Simulation summary

compound, symmetry, case, functional, remark, result
gas-phase reaction Sc(OiPr)3 + H2O → Sc(OH)(OiPr)2 + iPrOH, -, -, CCSD(T)//PBE0-D3(BJ), not checked against measurements; the saddle lies below the separated products; the reactants first form a complex; the barrier from the reactants' complex may be much higher, "activation enthalpy at 298 K (one step, from separated reactants) -78.4 kJ/mol"
gas-phase reaction TeH(NHMe) → TeH + NHMe, -, -, PBE0-D3(BJ), not checked against measurements; spin-orbit coupling is treated only roughly, bond dissociation enthalpy at 298 K 182.8 kJ/mol; reaction entropy at 298 K and 1 bar 149 J/(mol K)
TiSi, Pnma, Ti on Si's site paired with one Si vacancy, r2SCAN meta-GGA, this method missed its lab check on diffusion in compounds; uses lower magnetic states in which it wasn't relaxed, effective formation energy (stoichiometric crystal at 300 °C) 4.82 eV
"free-standing HfO₂ slab (parent phase: polar orthorhombic Pca21, orientation: (100), cation layers: 6)", -, "polar axis c, with 3 H2O taken up on each face per 25 Å² cell", r²SCAN+rVV10, not checked against measurements; some molecules are loosely bound and turn easily; sensitive to the arrangement of H, mean bond length in cation layer 1 (counted from the face with the higher vacuum level) 2.130 Å; mean bond length in cation layer 2 (counted from the face with the higher vacuum level) 2.131 Å; mean bond length in cation layer 3 (counted from the face with the higher vacuum level) 2.131 Å; mean bond length in cation layer 4 (counted from the face with the higher vacuum level) 2.131 Å; mean bond length in cation layer 5 (counted from the face with the higher vacuum level) 2.131 Å; mean bond length in cation layer 6 (counted from the face with the higher vacuum level) 2.130 Å
"bare CoSi2(111), ending in a Si-Co-Si trilayer", -, "C atom (bonded to 3 H and N; one of 2 alike) of intact adsorbed HNMe2, coverage 0.91 per nm²", r²SCAN on r²SCAN+rVV10 geometries, -, "Bader charge of C (ground state) 0.23 e; Bader charge of C (with the core hole, counting its charge) -0.81 e; adsorbate's gain of Bader electrons with the core hole (which overstates the charge transfer) 0.33"
"a-InGaZnO₄ (low density, 5.24 g/cc)", -, "O atom (bonded to 2 In and 2 Ga; 3.38 Å from the defect) at interstitial H (charge -1; as a hydroxyl; nearest metals Zn at 2.7 Å, In at 2.7 Å, Ga at 3.0 Å, Ga at 3.1 Å and In at 3.2 Å)", r2SCAN meta-GGA, "not checked against measurements; a learned potential made the glass; metals trap two of the electrons, and in HSE06 such forms are almost never as stable as charge +1; includes a lasting rearrangement of the glass; without the cell's charged background, about 0.2 eV higher per unit of positive charge; with the core hole its sign may differ", initial-state O 1s binding-energy shift (relative to its element's mean in the defect-free film) 0.51 eV; initial-state O 1s binding-energy shift (relative to the same atom without the defect) 0.11 eV
dissociation step *Al(C₂H₅)F → *AlF + *C₂H₅ on the (110) facet of CoAl terminated by both Al and Co, -, -, optB88-vdW//rev-vdW-DF2, the same calculation in rev-vdW-DF2 missed its lab check, activation barrier from the adsorbed reactant 0.35 eV
monoclinic ZrO₂, #14, "C incorporated on the O sublattice (CO), charge +3, at a 3-fold site of O, C1 symmetry, local vibrational mode: the 2nd highest of 2, mainly a stretch of O-C", RPBE at r²SCAN's lattice, "its lab check passed, but had no case like this", harmonic wavenumber 946 cm-1
diamond cubic Si, -, "C–Ga defect pair (Cᵢ–Ga_Si), net spin 0 μB at charge +1 and 1 μB at charge 0, in a metastable form at charge 0", DD-r²SCAN, it has rearranged away from the named sites; such values missed their lab check, "relaxation energy (charge +1, from the geometry of charge 0) 0.46 eV"
Ta(NH₂)Br(ads) → TaBr(ads) + NH₂(ads) on ε-TaN(10-11) (N termination), -, -, optB88-vdW//rev-vdW-DF2, this method puts whole depositions too far uphill, reaction energy (each species adsorbed separately) -0.09 eV
"NH₂/NH-terminated β-Si₃N₄(0001) (6.0 NH₂ nm⁻², 6.0 NH nm⁻²)", -, "band of the N-H stretch of NH bonded to two Si (one mode per cell) at the reacting site after the step N-HfCl3* + NH3 → N-HfCl2(NH2)* + HCl (earlier: HfCl4 binds at N-H and loses Cl as HCl), 1.5 nm² cell", DFT (PBEsol), "not checked against measurements; the product may have lower forms; rough, from few k-points", "infrared intensity (per cell, summed over both in-plane directions) 85 km/mol"
BH₃(ads) → BH₂(ads) + H(ads) on Mo(110) at a Cl precoverage of 8.9 nm⁻², -, 1.12 nm² cell, optB88-vdW//rev-vdW-DF2, "not checked against measurements; the layer rearranges into a higher form than its reference, and a lower one may exist", reaction energy (each species adsorbed separately) -0.19 eV
(101)-oriented alpha-cristobalite SiO₂ with a silanol number of 4.9 OH/nm2 (all single silanols), -, "reaction O-H* + SiH3(NSi2H6) → O-SiH2(NSi2H6)* + H2 (first ligand exchange), 1.63 nm² cell", RPBE//r²SCAN+rVV10, r2SCAN+rVV10 missed its lab check on barriers; includes a rearrangement after desorption, "overall barrier (largest rise from any state to a later one, desorption included) 1.88 eV"
gaseous HfF4(C2H4), -, name: (ethylene)tetrafluorohafnium, ωB97X-D3(BJ), -, shortest Hf-F distance (center to ligand) 1.903 Å; longest Hf-F distance (center to ligand) 1.918 Å; Hf-C distance (center to ligand) 2.943 Å; smallest C2H4-Hf-F angle 75 degrees; largest C2H4-Hf-F angle 177 degrees; smallest F-Hf-F angle 101 degrees
"Cu(110) surface, no adsorbates or surface termination groups", -, "reaction SiMe3(NMe2) → SiMe3* + NMe2* (dissociative adsorption), 1.08 nm² cell", RPBE//r²SCAN+rVV10, r2SCAN+rVV10 missed its lab check on barriers; a lower path may exist, activation barrier (from the adsorbed state) 1.75 eV; transition-state energy (relative to the separated reactants) 2.30 eV; reverse barrier 1.45 eV; overall barrier (largest rise from any state to a later one) 2.30 eV
bare Ru(0001), -, "ordered monolayer of the carboxylic acid C5H10O2 (R-COOH → RCOO* + ½ H2, R = butyl), 3.97 molecules per nm², 1 per cell", BEEF-vdW on rev-vdW-DF2 geometries, this kind of calculation missed its lab check; such changes were mostly too negative, change in work function on coating -1.46 eV
amorphous 5:1:3 indium-gallium-zinc oxide, -, "In atom (bonded to 6 O; 3.65 Å from the defect) at interstitial H (charge +1; as a hydroxyl; nearest metals Zn at 2.4 Å, In at 2.7 Å, Ga at 2.8 Å, In at 2.8 Å and Zn at 3.0 Å)", HSE06 on r²SCAN geometries, "such values missed their lab check, which had only other elements; a learned potential made the glass", quadrupole coupling C_Q of ¹¹⁵In -174 MHz
Hf₀.₂₅Zr₀.₇₅O₂ (Pca2₁) doped with Ge at 6.25% of the cation sublattice, -, "stress-free, one quasi-random Zr23Hf7Ge2O64 cell, single domain, axis 1 the long one and 3 along the polarization as counted from fluorite", r²SCAN+rVV10, not checked against measurements, piezoelectric constant e33 -1.84 C/m²; piezoelectric constant e31 -2.35 C/m²; piezoelectric constant e32 -1.97 C/m²; piezoelectric constant e15 -0.41 C/m²; piezoelectric constant e24 0.96 C/m²
Mg + Tc system (two neutral atoms in free space), -, "lowest electronic state found, relative to the separate atoms", scalar-relativistic CCSD(T), not checked against measurements, interaction energy (0.6 Å apart) 564.7 eV; interaction energy (0.8 Å apart) 218.5 eV; interaction energy (1 Å apart) 95.21 eV; interaction energy (1.1 Å apart) 62.56 eV; interaction energy (1.2 Å apart) 40.80 eV; interaction energy (1.3 Å apart) 27.04 eV
BPSG oxide with atomic ratios B/Si = 3/14 and P/Si = 2/14 (simulation cell Si₂₈B₆P₄O₇₅), -, "reaction Si-O + H2 → Si-H + H-O of one molecule with one Si-O bond, at one 1.62 Å bond picked as typical, with the attacked Si bonded to 4 O, and the leaving O to 2 Si at an angle of 136° to the bond", r²SCAN+rVV10, the glass is a bond-switching model, zero-point correction to the energy of the molecule beside the bond before it reacts (relative to the free gas and the empty glass) 0.11 eV; zero-point correction to the transition-state energy (relative to the free gas and the empty glass) 0.13 eV; zero-point correction to the reaction energy (from the free gas and the empty glass) 0.26 eV
"SiF₃-NHSiH₃ + NH₄⁺/HF₂⁻ reaction in water (Si–N cleavage, silicon nitride cluster model)", -, "3 further explicit waters, etchant at 1 mol/L, its parts already together, associative path", LC-ωPBE-D3(BJ)/SMD//B3LYP-D4, this method missed its lab check, "Gibbs energy of the reactant complex relative to the separated reactants (25 °C) 24.7 kJ/mol; Gibbs energy of the first intermediate relative to the separated reactants (adduct, 25 °C) -15.3 kJ/mol; Gibbs energy of the second transition state relative to the separated reactants (2 H transfers, 25 °C) 8.3 kJ/mol; Gibbs energy of the second intermediate relative to the separated reactants (adduct, 25 °C) -7.2 kJ/mol; Gibbs energy of the third transition state relative to the separated reactants (Si-F forms, 25 °C) 0.4 kJ/mol; Gibbs energy of the third intermediate relative to the separated reactants (adduct, 25 °C) -79.3 kJ/mol"
amorphous In-Ga-Zn oxide (In:Ga:Zn = 3:1:1), -, "In atom (bonded to 5 O; to 6 O without the defect; 2.45 Å from the defect) at an O vacancy holding two H (charge +2; as one H on metal and a hydroxyl; the missing O was bonded to 2 In and 2 Zn; nearest metals In at 2.0 Å, Zn at 2.2 Å, In at 2.4 Å, Zn at 2.7 Å and Zn at 3.1 Å)", HSE06 on r²SCAN geometries, "such values missed their lab check, which had only other elements; a learned potential made the glass", quadrupole coupling C_Q of ¹¹⁵In 312 MHz
amorphous 1:4:1 indium-gallium-zinc oxide, -, "O atom (bonded to 1 In and 2 Ga at 1.81 to 2.22 Å), defect-free, quenched sample 2", r²SCAN with semicore states, such values missed their lab check; a learned potential made the glass, quadrupole coupling C_Q of ¹⁷O 4.56 MHz
"4H-SiC(0001), with one OH on each top Si atom", -, "reaction O-H* + HfCl4 → O-HfCl3* + HCl (first ligand exchange), 0.98 nm² cell", transition-state theory on rev-vdW-DF2//r²SCAN+rVV10, r2SCAN+rVV10 missed its lab check on barriers; on the hexagonally stacked one of this polytype's two terraces, "log10 of the rate of crossing the barrier in s⁻¹ (from the gas at 1 Torr, per free site, 400 °C) 4.0; log10 of the rate constant of crossing the barrier in s⁻¹ (from the adsorbed state, 100 °C) 10.4; log10 of the rate constant of crossing the barrier in s⁻¹ (from the adsorbed state, 200 °C) 10.8; log10 of the rate constant of crossing the barrier in s⁻¹ (from the adsorbed state, 300 °C) 11.1; log10 of the rate constant of crossing the barrier in s⁻¹ (from the adsorbed state, 400 °C) 11.3"
the gas-phase dissociative ionization e⁻ + Si(SiMe3)F2 → SiF2⁺ + SiMe3 + 2 e⁻, -, -, CCSD(T)//ωB97X-D3(BJ), not checked against measurements, thermochemical threshold energy at 0 K 12.12 eV
a C dangling bond (backed by three Si) near the interface of Al2O3 on 4H-SiC(0001), -, "0.9 Å into the 4H-SiC from interface 2, the C face, (000-1), of 4H-SiC against Al2O3, total charge +1, reaction: among the atoms of C-H + H in a bond of the channel, a step that breaks C-Si, C-H and Al-H and forms C-H and C-Al", r2SCAN meta-GGA, one path at one site in one model; the reactants have a lower arrangement; the products have a lower arrangement; the same calculation in HSE06 missed its lab check, reaction energy (final less initial state) 1.02 eV
B4 ZnO, -, "vacancy–Cu defect pair (VO–CuZn), charge -1, atom: O with 3 Zn at 1.95 Å and 1 Cu at 2.16 Å, 2.2 Å from the defect", r²SCAN ΔSCF, such values missed their lab check, core-level O 1s binding-energy shift (relative to the perfect crystal) -0.91 eV; initial-state part of the O 1s shift (relative to the perfect crystal) -0.75 eV; final-state (screening) part of the O 1s shift (relative to the perfect crystal) -0.16 eV
"HfO₂:Ca,Nb (3.12 and 6.25 cat%, respectively) in the monoclinic P21/c phase", -, "stress-free, one quasi-random Hf29Nb2CaO64 cell", r2SCAN meta-GGA, not checked against measurements, calculated band gap (counting any defect levels) 3.43 eV
"H-containing amorphous SiBCN (8 at.% H, simulated as Si₂₈B₂₄N₅₄C₈H₁₀)", -, "one Ar atom, at one cell's bottleneck, in a ring of 5 Si, 4 B, 1 C and 8 N atoms, centred 1.71 Å from the nearest atom of the undisturbed glass, closest contact Ar to H 1.91 Å", transition-state theory on r²SCAN+rVV10, not checked against measurements; the glass is a bond-switching model; uncertain by an order of magnitude or more; a real film may be far more permeable, "log10 of the permeability in mol/(m s Pa) (that cell's, dilute gas, 200 °C) -21.4; log10 of the permeability in mol/(m s Pa) (that cell's, dilute gas, 400 °C) -19.1"
hydroxylated α-Al₂O₃(0001) slab carrying 15.3 bridging OH groups per square nanometer of surface, -, "C atom (in C3H8AlO2; bonded to 3 H and C; one of 2 alike) of the adsorbed product of the step O-AlMe(OiPr)* + H2O → O-Al(OH)(OiPr)* + CH4 (earlier: AlMe2(OiPr) monomer binds at O-H and loses Me as CH4), coverage 0.73 per nm²", r²SCAN+rVV10, the product may have lower forms, bond length C-H 1.09 Å; bond length C-C 1.53 Å; height above the adsorbate-free surface's top heavy atom 3.3 Å
Heusler AgAuZn₂, -, -, DFT (PBEsol), not checked against measurements, ballistic conductance per area (across the (001) plane) 0.900 ×10¹⁵ S/m²; ballistic conductance per area (across the (110) plane) 0.879 ×10¹⁵ S/m²; ballistic conductance per area (across the (111) plane) 0.910 ×10¹⁵ S/m²; ballistic conductance per area (mean over all planes) 0.894 ×10¹⁵ S/m²
BN, F-43m, "Be on B's site, charge -1", r2SCAN meta-GGA, -, displacement of Be from the lattice site 0.00 Å